Simulation summary

Q: What does PBE give for N2 Nb1 Sc1 (R-3m)?
A: The atomic volume is 11.0 Å³/atom.